Calculated properties

## PtHg$_5$ (P$\bar{6}$2m, #189)
rev-vdW-DF2 results
N(E) within ~0.2 eV of E$_F$: 0.336 states/eV per atom

## BaNiPdP4 (I-4m2), -1.5% uniaxial strain along [100]
DFT-HSE06 results
calculated bandgap: 0.0 eV

## Cd$_4$HgZnS$_6$ (P3m1, #156)
DFT-PBEsol results
lowest zone-center optical phonon frequency (negative if imaginary): 22.28 cm-1

## ordered Zr$_{0.5}$Ti$_{0.5}$N (C2, #5), biaxially strained by -1.5% in the (010) plane
PET-MAD-S 1.6 (machine-learned potential) results
E$_{strain}$: 6.857 meV/atom
⟨σ$_∥$⟩ (tension positive): -6.994 GPa